Calculated properties

We ran r2SCAN + one-dimensional multiphonon theory with HSE06 coupling on an aluminum-on-silicon substitution (Al(Si)) in disilicon dinitride oxide (Cmc2₁) (μ_tot(q = 0) = 1 μB, μ_tot(q = -1) = 0 μB) (remark: from an extrapolated curve; near or past the s-wave limit, so it only shows fast capture; such values missed their lab check badly, and real capture can be far faster) and found that its direct multiphonon capture cross-section at 300 K (hole capture at charge -1) is 1.7e-12 cm².